Calculated properties

[VOF4(OH)]2- (solvent: water), six-coordinate octahedral, total spin 0 by B3LYP-D4/C-PCM with 12 explicit outer waters -> mean V–F bond distance 1.969 Å, average vanadium–oxo bond length 1.578 Å, mean vanadium–oxygen distance for coordinated OH⁻ 1.798 Å, number of solute–outer water hydrogen bonds with the solute as donor 1, total number of HBs accepted from the outer solvating waters 8